Simulation summary

At the r²SCAN+rVV10 level, SnBeSe2 in P63mc shows a lowest zone-center optical phonon frequency (negative if imaginary) of 24.29 1/cm.
According to r²SCAN, LaCuSi in P6$_3$/mmc, no. 194 (uniaxially strained by -1.5% along [11$\bar{2}$0]) has a lowest zone-center optical phonon frequency (negative if imaginary) of 80.65 1/cm.
At the LDA level, RbLiCl2 in P4/nmm shows a lowest zone-center optical phonon frequency (negative if imaginary) of 40.66 1/cm.
According to MACE-MPA-0 (machine-learned potential), HgZn4SSe4 in R3m (+1% biaxial strain in the (10-10) plane) has a lowest zone-center optical phonon frequency (negative if imaginary) of 23.59 1/cm.
At the GGA-PBEsol level, CaCu2InS4 in I-42m shows a lowest zone-center optical phonon frequency (negative if imaginary) of 59.35 1/cm, a ρ$_{ab}$ (phonon-limited, 300 K) of 67.09 uOhm cm, a c-axis electron-phonon resistivity at room temperature of 952.7 uOhm cm, a total EPC strength λ of 0.768 and an electron MFP at room temperature of 3.234 nm.
According to HSE, LaPtSi in I4$_1$md, no. 109 (-0.5% biaxial strain parallel to (001)) has a lowest zone-center optical phonon frequency (negative if imaginary) of 66.84 1/cm.
According to B3LYP, CdTiSeO$_6$ in P312, no. 149 has a lowest zone-center optical phonon frequency (negative if imaginary) of 86.66 1/cm.
According to r²SCAN, Hg$_4$STe$_3$ in Pmm2, no. 25 has a lowest zone-center optical phonon frequency (negative if imaginary) of 12.82 1/cm.
According to rev-vdW-DF2, 1T-hafnium diselenide (uniaxially strained by -1.6% along [11$\bar{2}$0]) has a lowest zone-center optical phonon frequency (negative if imaginary) of 92.71 1/cm.
According to r²SCAN, Sc2NiIn in P4/mmm has a lowest zone-center optical phonon frequency (negative if imaginary) of 101.4 1/cm.
According to r²SCAN, In3Al2P4Sb in Imm2 (-0.8% uniaxial strain along [100]) has a lowest zone-center optical phonon frequency (negative if imaginary) of 45.40 1/cm.
At the GGA-PBEsol level, Ba3Sc2Cu2O5S2 in I4/mmm shows a lowest zone-center optical phonon frequency (negative if imaginary) of 41.64 1/cm.
According to r²SCAN+rVV10, 2H-vanadium diselenide in P6$_3$/mmc, no. 194 has a lowest zone-center optical phonon frequency (negative if imaginary) of 23.19 1/cm.
At the r²SCAN level, InAl$_7$N$_5$AsP$_2$ in Pm, no. 6 (uniaxially strained by -2% along [010]) shows a lowest zone-center optical phonon frequency (negative if imaginary) of 79.80 1/cm.
At the GGA-PBEsol level, Cu2Al2SeS3 in C2 (-1% uniaxial strain along [010]) shows a lowest zone-center optical phonon frequency (negative if imaginary) of 72.07 1/cm.
At the MACE-MPA-0 (machine-learned potential) level, Ti$_2$SnO$_6$ in P$\bar{3}$1m, no. 162 shows a lowest zone-center optical phonon frequency (negative if imaginary) of 30.64 1/cm.